DFT results

According to CHGNet 0.3.0 (machine-learned potential), beta-NaS (P63/mmc) (+3% biaxial strain in the (0001) plane) has an energy relative to the unstrained cell of 4.093 meV/atom and a mean in-plane stress, positive in tension of 0.922 GPa.
At the WC level, alpha-CsSnI3 (Pm-3m) (+1.2% uniaxial strain along [111]) shows an energy relative to the unstrained cell of 0.230 meV/atom and a uniaxial stress, positive in tension of 0.136 GPa.
According to PBEsol, YSc2InN4 (Pmm2) (+2.4% biaxial strain in the (001) plane) has an energy relative to the unstrained cell of 17.34 meV/atom and a mean in-plane stress, positive in tension of 9.042 GPa.
According to PBE, rhombohedral lead hafnate (No. 160) (+2% biaxial strain in (0001), no Poisson relaxation) has an energy relative to the unstrained cell of 11.15 meV/atom and a mean in-plane stress, positive in tension of 6.202 GPa.
According to PET-OMat-S (machine-learned potential), tetragonal TaTiSr$_2$O$_6$ (No. 123) (+1.5% [110]/[001] shear strain) has an energy relative to the unstrained cell of 0.710 meV/atom and a shear stress of 1.155 GPa.
According to PET-OMAD-S+D3(BJ) (machine-learned potential), Ruddlesden-Popper ZrBa$_2$O$_4$ (uniaxial strain ∥ [110]: -3%) has an energy relative to the unstrained cell of 7.798 meV/atom and a uniaxial stress, positive in tension of -5.199 GPa.
At the PBEsol level, β-Ge3N4 (P63/m) (+1% uniaxial strain along [1-100]) shows an energy relative to the unstrained cell of 0.763 meV/atom and a uniaxial stress, positive in tension of 2.128 GPa.
According to PET-OMAD-S (machine-learned potential), alpha-yttrium trialuminide (ε$_{biax}$ = -2.4% in the (0001) plane) has an energy relative to the unstrained cell of 8.164 meV/atom and a mean in-plane stress, positive in tension of -2.917 GPa.
According to RPBE, a sheet of LuTaS2Se2 (+1% biaxial strain in its plane) has an energy relative to the unstrained cell of 1.347 meV/atom and a mean in-plane stress, positive in tension of 0.684 N/m.
According to PET-OMat-S (machine-learned potential), Ti2N2O (Cmc21) (-3% uniaxial strain along [100]) has an energy relative to the unstrained cell of 4.497 meV/atom and a uniaxial stress, positive in tension of -2.833 GPa.
At the MACE-MPA-0 (machine-learned potential) level, orthorhombic NbRuO$_4$ (No. 65) (ε$_{biax}$ = +1.2% in the (001) plane) shows an energy relative to the unstrained cell of 2.328 meV/atom and a mean in-plane stress, positive in tension of 2.620 GPa.
According to PET-OMat-S (machine-learned potential), monoclinic ZrHfN (No. 6) (+1.5% biaxial strain in (001), no Poisson relaxation) has an energy relative to the unstrained cell of 8.899 meV/atom and a mean in-plane stress, positive in tension of 5.817 GPa.
At the SevenNet-l3i5 (machine-learned potential) level, rhombohedral SnFe$_6$LiGe$_3$ (No. 160) (ε$_{biax}$ = -2.4% in the (0001) plane) shows an energy relative to the unstrained cell of 9.446 meV/atom and a mean in-plane stress, positive in tension of -4.927 GPa.
At the PET-OMat-S (machine-learned potential) level, 21R-silicon carbide (ε$_{biax}$ = -0.8% in the (0001) plane) shows an energy relative to the unstrained cell of 2.488 meV/atom and a mean in-plane stress, positive in tension of -4.802 GPa.
According to Tersoff (force field), orthorhombic ordered Si$_{0.5}$Ge$_{0.5}$ (No. 51) (ε$_{biax}$ = -2% in the (010) plane) has an energy relative to the unstrained cell of 10.63 meV/atom and a mean in-plane stress, positive in tension of -4.122 GPa.
According to PET-OMat-S+D3(BJ) (machine-learned potential), orthorhombic niobium oxyphosphate (uniaxial strain ∥ [100]: -1%) has an energy relative to the unstrained cell of 0.802 meV/atom and a uniaxial stress, positive in tension of -1.693 GPa.
According to rev-vdW-DF2, cubic tungsten trisulfide (No. 221) (ε$_{biax}$ = +1.2% in the (111) plane) has an energy relative to the unstrained cell of 2.640 meV/atom and a mean in-plane stress, positive in tension of 1.369 GPa.
According to PET-MAD-S 1.6 (machine-learned potential), tetragonal TiZrBa$_2$O$_6$ (No. 123) (ε$_{biax}$ = +2% in the (100) plane) has an energy relative to the unstrained cell of 11.09 meV/atom and a mean in-plane stress, positive in tension of 6.228 GPa.
At the PET-MAD-S 1.6 (machine-learned potential) level, tetragonal WIn$_2$O$_6$ (No. 136) (+2% biaxial strain in (001), no Poisson relaxation) shows an energy relative to the unstrained cell of 11.98 meV/atom and a mean in-plane stress, positive in tension of 7.425 GPa.
At the PBEsol level, In2GaAlO6 (P-6m2) (biaxial ε_∥ = +1%, (0001) plane) shows an energy relative to the unstrained cell of 2.113 meV/atom and a mean in-plane stress, positive in tension of 2.840 GPa.
According to PBEsol, trigonal ordered Sn$_{0.2}$Si$_{0.8}$C (No. 156) (uniaxial strain ∥ [0001]: -1%) has an energy relative to the unstrained cell of 1.732 meV/atom and a uniaxial stress, positive in tension of -4.800 GPa.
At the PBE level, hexagonal RuNbB (No. 189) (uniaxial strain ∥ [11$\bar{2}$0]: +1.5%) (remark: doubtful) shows an energy relative to the unstrained cell of 2.617 meV/atom.
At the SevenNet-l3i5 (machine-learned potential) level, EuNi2As2 (I4/mmm) (-1.6% biaxial strain in the (001) plane) shows an energy relative to the unstrained cell of 2.462 meV/atom and a mean in-plane stress, positive in tension of -1.395 GPa.
According to PET-MAD-S 1.6 (machine-learned potential), FeSi-type ruthenium monosilicide (No. 198) (+3% biaxial strain in (001), no Poisson relaxation) has an energy relative to the unstrained cell of 25.69 meV/atom and a mean in-plane stress, positive in tension of 9.947 GPa.